DFT results

[r²SCAN] PtBi2 [#164], point defect Sb_Bi, Sb doping level: 8.33%: unit-cell edge length a = 4.100 angstrom, c = 5.576 angstrom, ⟨dNN⟩ (dopant site, 3-fold coordination) = 2.662 angstrom, ΔV/V (per-atom volumes) = -1.503 %
[GGA-PBEsol] In2MnNiO6 [#14], (0 1 0) surface, 5.3-Å-thick slab (remark: doubtful): work function φ = 5.20 eV